| Compound | Case | Functional | Result |
|---|---|---|---|
| ZrCl₄ + HN(CH₃)₂ → Zr(N(CH₃)₂)Cl₃ + HCl (protonolysis, gas phase) | - | ωB97X-D3(BJ) | length of the reacting Zr–Cl bond in the first reactant 2.31 Å; Mayer bond index for the Zr-Cl bond that reacts in the first reactant 1.12; Hirshfeld charge q_Zr in reactant 1 0.63 e; length of the reacting H–N bond in the second reactant 1.01 Å; Mayer bond index for the H-N bond that reacts in the second reactant 0.98 |
| reactant adduct in the vapor-phase ligand-exchange step Zr(CH₃)₃Cl + Al(CH₃)₃ → Zr(CH₃)₄ + Al(CH₃)₂Cl | singlet | ωB97X-D3(BJ) | r(Zr–Cl) of the scissile bond 2.37 Å; Zr-Cl MBO (bond broken on reaction) 1.10; r(Al–C) of the scissile bond 2.06 Å; Al-C MBO (bond broken on reaction) 0.72; separation of the zirconium and carbon atoms between which the reaction forms a bond 2.53 Å; Mayer bond order (MBO) of the Zr–C bond created during the reaction 0.43 |
| exchange reaction ZrCl₄(g) + Ga(CH₃)₃(g) → Zr(CH₃)Cl₃(g) + Ga(CH₃)₂Cl(g) | - | ωB97X-D3(BJ) | length of the reacting Zr–Cl bond in the first reactant 2.31 Å; Mayer bond index for the Zr-Cl bond that reacts in the first reactant 1.12; Hirshfeld charge q_Zr in reactant 1 0.63 e; length of the reacting Ga–C bond in the second reactant 1.97 Å; Mayer bond index for the Ga-C bond that reacts in the second reactant 1.03; Hirshfeld charge of the gallium atom in the second reactant 0.52 e |